Simulation summary

Task: estimate the DFT-r2SCAN result for VTi2Si2C5 in P3m1 (in the unit cell of NbTi2Si2C5).
Answer: average distance from each atom to its closest neighbor 1.963 Å and ⟨dNN⟩ (V site, 4-fold coordination) 1.989 Å

Task: estimate the r2SCAN+D3(BJ) result for C6H5I2N in P212121 (+2% biaxial strain parallel to (010), zero out-of-plane strain).
Answer: average distance from each atom to its closest neighbor 1.279 Å, shortest center-to-vertex distance in the H coordination polyhedron 1.012 Å and largest H–ligand distance in the first coordination shell 1.085 Å

Q: What does DFT-r2SCAN give for CsCl-type ruthenium monoaluminide (shear strain of +4.5% between the [001] and [110] directions)?
A: The average distance from each atom to its closest neighbor is 2.528 Å, the shortest center-to-vertex distance in the Ru coordination polyhedron is 2.528 Å and the largest Ru–ligand distance in the first coordination shell is 2.638 Å.

Q: What does DFT-r2SCAN give for NbMoCr2N2 in P4mm (-1.5% biaxial strain in the (001) plane, other dimensions held)?
A: The average distance from each atom to its closest neighbor is 2.053 Å, the shortest center-to-vertex distance in the N coordination polyhedron is 1.984 Å and the largest N–ligand distance in the first coordination shell is 2.311 Å.

Task: estimate the DFT-PBEsol result for PtFeP2 in P21/m (in the unit cell of RuFeP2).
Answer: average distance from each atom to its closest neighbor 2.236 Å and ⟨dNN⟩ (Pt site, 12-fold coordination) 2.666 Å

Q: What does DFT-r2SCAN give for SrCu2GeSb2 in P-3m1 (in the unit cell of SrCu2SnSb2)?
A: The average distance from each atom to its closest neighbor is 2.825 Å and the ⟨dNN⟩ (Ge site, 12-fold coordination) is 3.155 Å.

Q: What does DFT-PBEsol give for Ta2Fe3Ni4 in C2/m (in the unit cell of V2Fe3Ni4)?
A: The average distance from each atom to its closest neighbor is 2.412 Å and the ⟨dNN⟩ (Ta site, 12-fold coordination) is 2.503 Å.

Task: estimate the DFT-PBEsol result for RbCeS2 in R-3m (+4.5% shear strain between [11-20] and [0001]).
Answer: average distance from each atom to its closest neighbor 2.915 Å, shortest center-to-vertex distance in the S coordination polyhedron 2.810 Å and largest S–ligand distance in the first coordination shell 2.843 Å

Q: What does DFT-r2SCAN give for GaAl4PAs4 in R3m (in the unit cell of InAl4PAs4)?
A: The average distance from each atom to its closest neighbor is 2.465 Å and the ⟨dNN⟩ (Ga site, 4-fold coordination) is 2.487 Å.

Task: estimate the DFT-r2SCAN result for Ni3In4Sn in P4mm (+2.25% uniaxial deformation along [110], cell otherwise fixed).
Answer: average distance from each atom to its closest neighbor 2.759 Å, shortest center-to-vertex distance in the Sn coordination polyhedron 2.723 Å and largest Sn–ligand distance in the first coordination shell 2.763 Å

Q: What does DFT-r2SCAN give for Ir6NiRu in Cmmm (+2.4% biaxial strain parallel to (001), zero out-of-plane strain)?
A: The average distance from each atom to its closest neighbor is 2.685 Å, the shortest center-to-vertex distance in the Ru coordination polyhedron is 2.690 Å and the largest Ru–ligand distance in the first coordination shell is 2.759 Å.

Task: estimate the r2SCAN+D3(BJ) result for tantalum disulphide in R-3m (shear strain of +2.25% between the [11-20] and [0001] directions).
Answer: average distance from each atom to its closest neighbor 2.464 Å, shortest center-to-vertex distance in the Ta coordination polyhedron 2.464 Å and largest Ta–ligand distance in the first coordination shell 2.466 Å

Task: estimate the DFT-r2SCAN result for MgNbCu4 in F-43m (in the unit cell of MgHfCu4).
Answer: average distance from each atom to its closest neighbor 2.603 Å and ⟨dNN⟩ (Nb site, 16-fold coordination) 2.921 Å

Q: What does DFT-r2SCAN give for dhcp aluminium (+2.25% biaxial strain parallel to (0001), zero out-of-plane strain)?
A: The average distance from each atom to its closest neighbor is 2.851 Å, the shortest center-to-vertex distance in the Al coordination polyhedron is 2.851 Å and the largest Al–ligand distance in the first coordination shell is 2.881 Å.

Task: estimate the DFT-r2SCAN result for CuAl8 in I4/mmm (in the unit cell of NbAl8).
Answer: average distance from each atom to its closest neighbor 2.768 Å and ⟨dNN⟩ (Cu site, 12-fold coordination) 2.795 Å

Q: What does DFT-HSE06 give for BaCa5O6 in C2/m (+3% biaxial strain parallel to (001), zero out-of-plane strain)?
A: The average distance from each atom to its closest neighbor is 2.403 Å, the shortest center-to-vertex distance in the Ca coordination polyhedron is 2.350 Å and the largest Ca–ligand distance in the first coordination shell is 2.589 Å.